First-principles data

NbRu3 (Pm-3m), lattice parameters set to NbNi3 values by HSE06 => lowest zone-centre optic mode frequency (negative when imaginary) 210.6 cm⁻¹
KIrSe2 (P-3m1) by PBEsol => lowest zone-centre optic mode frequency (negative when imaginary) 95.33 cm⁻¹
Cs2CaMgSb2 (P-4m2) by r2SCAN => lowest zone-centre optic mode frequency (negative when imaginary) 46.98 cm⁻¹, average lattice thermal conductivity at 300 K 1.256 W/m·K, κ_lat ⊥ c at 300 K 1.545 W/m·K, c-axis κ_lat at 300 K 0.679 W/m·K, orientation-averaged phonon thermal conductivity at 300 K for isotopically pure material 1.263 W/m·K
GaBiO4 (Cmmm) by LDA (remark: doubtful) => lowest zone-centre optic mode frequency (negative when imaginary) 37.96 cm⁻¹
LiNi2IO6 (R3) by CAM-B3LYP => lowest zone-centre optic mode frequency (negative when imaginary) 173.7 cm⁻¹
ZrPdAg (I4mm) by PBEsol => lowest zone-centre optic mode frequency (negative when imaginary) 134.3 cm⁻¹, basal-plane resistivity due to electron-phonon scattering at 300 K 17.05 uOhm cm, 300 K lattice-scattering resistivity along c 19.38 uOhm cm, electron-phonon coupling constant λ 0.272, mean free path le of conduction electrons at 300 K 9.765 nm
EuIr2Ge2 (I4/mmm) by PBEsol => lowest zone-centre optic mode frequency (negative when imaginary) 99.96 cm⁻¹
K2ZnSe2 (Ibam) by PET-OMAD-S (machine-learned potential) => lowest zone-centre optic mode frequency (negative when imaginary) 61.78 cm⁻¹
AgMn2InTe4 (I-42m) by MACE-MPA-0+D3(BJ) (machine-learned potential) => lowest zone-centre optic mode frequency (negative when imaginary) 34.91 cm⁻¹
ordered MgSe0.25Te0.75 (I-42m), under biaxial strain of -0.8% in the (001) plane by PBEsol => lowest zone-centre optic mode frequency (negative when imaginary) 53.19 cm⁻¹, relative permittivity εr (electronic contribution, averaged over directions) 5.439, long-wavelength refractive index n∞ averaged over polarisation directions 2.332, double refraction (ne − no) 0.009
Sc3FeO (Pm-3m), under biaxial strain of -1% in the (111) plane by PBEsol => lowest zone-centre optic mode frequency (negative when imaginary) 111.8 cm⁻¹
Rh2PtCu2Al3 (Cmm2) by PBEsol => lowest zone-centre optic mode frequency (negative when imaginary) 66.86 cm⁻¹, electron-phonon coupling constant λ 0.386, mean free path le of conduction electrons at 300 K 7.394 nm